ZnNi<sub>2</sub>Ge (space group Fm-3m, No. 225), at p = 6 GPa by PET-OMat-S (machine-learned potential) (remark: without LO-TO splitting) -> maximum zone-center phonon frequency (no LO-TO splitting) 227 cm⁻¹
InAg3Li4S4 (space group P-43m) by PBE (remark: without LO-TO splitting) -> maximum zone-center phonon frequency (no LO-TO splitting) 308 cm⁻¹